crystal	case	theory	remark	log10(k/s⁻¹) from the adsorbed state at 250 °C
amorphous SiO2 with 4.1 OH per nm², carrying the product of O-H* + Mo(PhEt)2 → O-Mo(PhEt)(PhEt·H)*	reaction Mo(PhEt)(PhEt·H)* + H2 → Mo(PhEt·H)(H2)* + PhEt (with the co-reactant's H-H bond parted), 1.45 nm² periodic slab, gas held at 10 Pa	transition-state theory on optB88-vdW//r2SCAN+rVV10	not checked against measurements; a lower path may exist; one patch of a glass that a learned potential made; the precursor's own reaction is doubtful; the slab has a lower form; with estimated vibrations	0.5